| Compound | Space group | Case | Method | Result |
|---|---|---|---|---|
| Sn2Ni3Au2 | C2/m | -0.75% uniaxial strain parallel to [001] | PBE | volume per atom 17 A^3/atom |
| Sn2Fe3Mn3 | P-6m2 | -0.5% biaxial strain parallel to (0001) | PBEsol | strain along the (0001) plane normal 0.319 % |
| Sn4CSi3 | Pmm2 | - | LDA | E_f 0.4 eV atom⁻¹ |
| Cd2SSe | P-4m2 | -1.5% biaxial strain parallel to (001) | PBEsol | a-axis lattice constant 4.152 Å; cell length c 6.089 Å; calculated density 5.314 g cm⁻³; mean NN distance 2.553 Å; distance from cadmium to the closest atom in its first coordination shell 2.532 Å; distance from cadmium to the furthest atom in its first coordination sphere 2.618 Å |
| ZnGdPO | R-3m | -0.5% uniaxial strain parallel to [1-100] | PBE | maximum local spin moment 6.876 Bohr magnetons |
| Al10MoW | P312 | +1% biaxial strain parallel to (10-10) | EAM (force field) | volume per atom 17 A^3/atom |
| Ni3Pt4Fe3Mn2 | Amm2 | -3% uniaxial strain parallel to [001] | PBE | distance from platinum to the furthest atom in its first coordination sphere 2.752 Å; average lateral strain 0.956 % |
| AgNaSe | P4/nmm | - | PBE | E_f -0.6 eV atom⁻¹ |